First-principles data

[SevenNet-l3i5 (machine-learned potential)] ScTaGe4 (space group F222, orthorhombic): shear modulus (Hill average) = 56.09 GPa, Young's modulus (Hill average) = 144.4 GPa
[LDA] Ge2Si9C (space group P3m1), neutral Si vacancy (site 8 of 9), 48-atom cell, from the pure elements (remark: doubtful: it includes the strain energy of another functional's geometry): formation energy = 1.89 eV